Compound	System	Theory	Remark	Normalized out-of-plane polarization P/P$_{bulk}$ in the middle of the film [%]
a shorted capacitor of polar (Pca21) Hf0.5Zr0.5O2 (111) between Ir(111) electrodes	6 cation planes thick, ordered alloy, fcc Ir strained to fit the film, abrupt single-domain model, polarization counted from cubic fluorite, with 1 O removed for each outermost cation at its top interface, polarized away from the top interface	r2SCAN+rVV10	not checked against measurements	120
a shorted capacitor of polar (Pca21) ZrO2 (001) between Mo(110) electrodes	8 cation planes thick, bcc Mo strained to fit the film, abrupt single-domain model, polarization counted from cubic fluorite, with 1/2 O removed for each outermost cation at its top interface, polarized toward the top interface	r2SCAN+rVV10	not checked against measurements	92